Calculated properties

MnPb2S3 (space group C2/m), +1.6% isotropic strain within the (100) plane by PBEsol => calculated bandgap energy 0.0 eV
CdZn3O4 (space group P3m1) by PBE+D3 => bulk modulus 114 GPa
BBi2In (space group R3m) by PBE => formation energy from the elements 0.6 eV/atom
Mg3ZnS2Se2 (space group I4/mmm) by MACE-MPA-0 (machine-learned potential) => volume 19 Å3/atom
Pb2F2ClBr (space group P4mm), +1.5% uniaxial strain along [100] by PBE => CBM effective mass 0.45 m_e
CsCl-type FeV by r²SCAN (remark: doubtful) => N(E) within ~0.2 eV of EF 0.869 states/eV per atom, mean carrier speed at the Fermi energy 3.717 10⁵ m/s, electron spin polarization in an energy window around EF 18.98 %, largest on-site spin moment 2.460 μ_B [experiment: ordered moment 0.91 μB (for Fe, ordered alloy, average Fe moment)]
Ba2PbSnO6 (space group P4/mmm) by PBE => frequency of the lowest Γ-point optical mode (negative values denote imaginary frequencies) 71.69 1/cm
Ba2CuTe3 (space group P-6) by PET-OMat-S (machine-learned potential) => volume 50 Å3/atom
VWSi4 (space group Cmmm), -0.5% uniaxial strain along [100] by r²SCAN => lattice constant a 4.466 angstrom, cell length b 7.787 angstrom, c-axis length 4.484 angstrom, mass density 7.392 g/cm3, mean nearest-neighbor separation 2.564 angstrom, minimum first-shell coordination distance d_min of V 2.578 angstrom
AsIn3PSb (space group Imm2) by PBE => volume 31 Å3/atom
C4GeSi3 (space group P3m1), under an applied pressure of 5 GPa by CHGNet 0.3.0 (machine-learned potential) => volume 11 Å3/atom
CoIr2Ni5Si8 (space group Pm) by r²SCAN => minimum first-shell coordination distance d_min of Si 2.221 angstrom, largest Si–ligand distance in the first coordination shell 2.700 angstrom
AlN6Sc4Y (space group Cm) by SevenNet-0+D3(BJ) (machine-learned potential) => GH 110.6 GPa, VRH Young's modulus 282.5 GPa, Poisson's ratio (Voigt–Reuss–Hill average) 0.277, longitudinal wave speed cL in a polycrystal 8.790 km s⁻¹, polycrystalline transverse sound velocity 4.885 km s⁻¹, Debye temperature ΘD from the average sound velocity 721.1 K
Al4SSe2Te (space group P3m1) by r2SCAN+D3(BJ) => bulk modulus 30 GPa
quartz-type GeO2 by HSE03 => calculated minimum direct band gap 5.104 eV [experiment: band gap 6.6 eV (hexagonal, quartz type)]
S4TaW (space group Cm), +2.4% [100] uniaxial strain by PBE+D3(BJ) => E_strained − E_unstrained 1.489 meV/atom, axial stress under uniaxial loading (tensile positive) 1.217 GPa